Calculated properties

Compound, Symmetry, System, Theory, Remark, Result
zinc-blende ZnSe, F-43m, "hydrogen interstitial next to the hydrogen interstitial, charge 0", r2SCAN, -, Bader charge of Zn (mean over 4 atoms 2.5 Å from the defect's centre) 0.81 e; Bader charge of Se (mean over 6 atoms 2.9 Å from the defect's centre) -0.79 e; Bader charge of Zn (mean over 6 atoms 4.7 Å from the defect's centre) 0.80 e; Bader charge of Se (mean over 2 atoms 4.9 Å from the defect's centre) -0.80 e
Zn interstitial in a-Na2Si2O5, -, "charge 0, mean over cells' lowest sites", r2SCAN, a learned potential made the glass, Bader charge of Zn 0.04 e; net spin moment 0.0 μB
Zn interstitial in a-Nb2O5, -, "charge +2, mean over cells", r2SCAN, a learned potential made the glass, Bader charge of Zn (at the start of migration) 1.42 e; net spin moment (at the start of migration) 0.0 μB; distance from Zn to its nearest atom (at the start of migration) 1.96 Å; strain energy of the glass (at the start of migration) 1.81 eV
"hydroxylated wurtzite ZnO(0001), with 5.6 bridging OH per nm²", -, "surface Zn atom (bonded to 3 O, and to F of the adsorbate; 1.5 Å below the adsorbate-free surface's top heavy atom) beside intact adsorbed BF3, coverage 0.92 per nm²", r²SCAN on r²SCAN+rVV10 geometries, the slab has an unscreened polarization field; a bond of the surface opens, "Bader charge of Zn (ground state) 1.29 e; Bader charge of Zn (with the core hole, counting its charge) 1.89 e"
hydroxylated (-111) surface of monoclinic ZrO2 with 4.5 bridging OH groups per nm², -, "Zn atom (bonded to 2 C, and to 2 O of the surface) of intact adsorbed ZnEt2, coverage 0.75 per nm²", r²SCAN on r²SCAN+rVV10 geometries, a bond of the surface opens, "Bader charge of Zn (ground state) 0.97 e; Bader charge of Zn (with the core hole, counting its charge) 1.52 e; adsorbate's gain of Bader electrons with the core hole (which overstates the charge transfer) 0.22"
Mo, Im-3m, "cleavage through a sheet of Zn on Mo sites in the (100) plane, 2.52 Zn per nm² or 1 per 4 primitive cells of the plane, neutral cell, cut between atomic planes 1.58 Å apart, with Zn in the crystal before cleaving", r2SCAN, r2SCAN probably overstates the clean faces' magnetism, Bader charge of Zn -0.16 e; shortest Zn-Mo distance 2.755 Å; expansion normal to the sheet -0.03 Å